Computed values

Within PBEsol, Fe2Co3Pt4 in C2/m, No. 12 is found to have a DOS within ~0.2 eV of EF of 0.923 states/eV per atom, a DOS spin polarization near EF of -49.88 % and a largest local spin magnetic moment μ_spin of 2.928 μB.